1. C (Fd-3m), Ru on a lattice site, neutral charge state: hybrid DFT (HSE06) (remark: from a small supercell, whose images affect the defect strongly) diagonal element of the isotropic on-site force-constant matrix of Ru 48.9 eV/Å²